r2SCAN+rVV10 shifted to the HSE06 gap gives SrUO2(TeO3)2 (No. 12) a long-wavelength limit of the optical refractive index n∞ of 1.95, an electronic contribution to the dielectric constant of 3.80, an index of refraction at 589 nm of 1.99, a Δn(λ → ∞) of 0.174, a birefringence value (Δn) at λ = 589 nm of 0.180 and a νd of 32.

DFT-r2SCAN gives delta-alumina trihydrate a me*[001] of 0.43 m_0, an effective mass of electrons along the crystallographic a axis of 0.43 m_0 and an effective electron mass in the b direction of 0.44 m_0.

DFT-r2SCAN gives YTiIr2Ga (I-4m2) a CIE L* of 77, a CIELAB a* of -6, a b* of 0.00 and a chroma in the CIE L*a*b* colour space of 6.

DFT-r2SCAN gives ScCoPdIn (No. 216) a real dielectric function ε1(633 nm) of 0.51 and an ε″(633 nm) of 14.

DFT-r2SCAN gives CoBe5 (No. 216) an average Bader charge of Co of -2.29 e and an average Bader charge of Be of 1.42 e.

r2SCAN with spin–orbit coupling gives KLaSiS4 (P21/m) a spin splitting ΔEVB of 0.00 meV, a valence-band spin-splitting coefficient α of 0.00 eV Å, a spin splitting ΔCB of 0.00 meV and a spin-splitting coefficient αCB of 0.00 eV Å.

DFT-r2SCAN gives Ta2Co3P (No. 194) a Ta-5d N(EF) per eV per Ta atom of 0.90, a Co-3d N(EF) per eV per Co atom of 0.65 and a P-3p N(EF) per eV per P atom of 0.11.

r2SCAN+rVV10 predicts that Cs3Bi2P3S12 (No. 14) has a hole effective mass along the b axis of 0.95 m_0 and an effective hole mass along a direction 2° from the a axis of 37 m_0.